## gaseous SiH(NMe3), name: hydrido(trimethylamine)silicon
ωB97M-V//ωB97X-D3(BJ) results
remark: not checked against measurements
adiabatic ionization potential: 5.78 eV